crystal & system & functional & remark & reaction energy of the ligand's uptake [eV] \\
\hline
F-covered monoclinic HfO₂(1̄11), 18.3 F atoms/nm² & reaction Hf(OCH3)2* + F* + CH3OH(g) → Hf(OCH3)3* + HF(g) at a top Hf atom (originally bonded to 6 F; already out on the surface, 6.3 Å from its lattice site), in a rebuilt form of the surface, 1.31 nm² cell & HSE06-D3(BJ)//r²SCAN+rVV10 & not checked against measurements; includes a rearrangement of the surface; the surface has many rebuilt forms, and lower ones may exist; the surface is metastable, as it has a lower form & 0.16 \\
GaF₃(011̄2) at its fivefold site & reaction Ga(N2H4)* + N2H4(g) → Ga(N2H4)2* at a top Ga atom (originally bonded to 5 F), 2.01 nm² cell & r²SCAN+rVV10 & not checked against measurements; a state may be metastable & -1.71 \\
adsorbate-free Y₂O₃(111) (bixbyite) & reaction YCl3* + NH3(g) → YCl3(NH3)* at a top Y atom (originally bonded to 5 O), 1.94 nm² cell & RPBE//r²SCAN+rVV10 & not checked against measurements; a state may be metastable & -0.25 \\
LaCl₃(101̄0) & reaction La* + N2H4(g) → La(N2H4)* at a top La atom (originally bonded to 8 Cl), 1.96 nm² cell & RPBE//r²SCAN+rVV10 & not checked against measurements & -0.64 \\
LaF₃(0001) & reaction La(OH)2* + F* + H2O(g) → La(OH)3* + HF(g) at a top La atom (originally bonded to 9 F), 1.33 nm² cell & rev-vdW-DF2//r²SCAN+rVV10 & not checked against measurements & 0.70 \\
ZnF₂(110) with a single ZnF₂ unit added & reaction Zn* + F* + Si(CH3)3(OCH3)(g) → Zn(OCH3)* + SiF(CH3)3(g) at the added Zn atom (originally bonded to 5 F), 1.65 nm² cell & RPBE//r²SCAN+rVV10 & not checked against measurements & -0.27 \\
GaN(0001) with Cl:Ga(top) = 3:4 & reaction Ga* + Cl* + HI(g) → GaI* + HCl(g) at a top Ga atom (originally bonded to 3 N and 2 Cl), 1.05 nm² cell & RPBE//r²SCAN+rVV10 & not checked against measurements; the polar slab has an unscreened field & -0.10 \\
bare (110) surface of rutile GeO₂ & reaction Ge(HCOO)* + HCOOH(g) → Ge(HCOO)2* + H* (on O) at a top Ge atom (originally bonded to 5 O), 1.43 nm² cell & HSE06-D3(BJ)//r²SCAN+rVV10 & not checked against measurements; a state may be metastable; sensitive to the slab's thickness & 0.10 \\
CdF₂(111) & reaction Cd* + F* + Si(CH3)3(OCH3)(g) → Cd(OCH3)* + SiF(CH3)3(g) at a top Cd atom (originally bonded to 7 F), 1.50 nm² cell & rev-vdW-DF2//r²SCAN+rVV10 & not checked against measurements; a state may be metastable & -0.30 \\
δ-phase ZnCl₂(100) & reaction Zn(PEt3)* + PEt3(g) → Zn(PEt3)2* at a top Zn atom (originally bonded to 4 Cl), 1.82 nm² cell & HSE06-D3(BJ)//r²SCAN+rVV10 & not checked against measurements & -0.92 \\
clean β-Ga₂O₃(010) & reaction GaCl3* + CH3CN(g) → GaCl3(CH3CN)* at a top Ga atom (originally bonded to 3 O), 1.37 nm² cell & ωB97M-V//r²SCAN+rVV10 & not checked against measurements; a state may be metastable; the surface is metastable, as it has a lower form & -0.23 \\
amorphous HfOF2 & reaction Hf(acac)2* + F* + Sn(acac)2(g) → Hf(acac)3* + SnF(acac)(g) at a top Hf atom (originally bonded to 6 F), 1.39 nm² cell & HSE06-D3(BJ)//r²SCAN+rVV10 & not checked against measurements; a state may be metastable; crowded by its periodic images; one site of one small amorphous model & -0.39 \\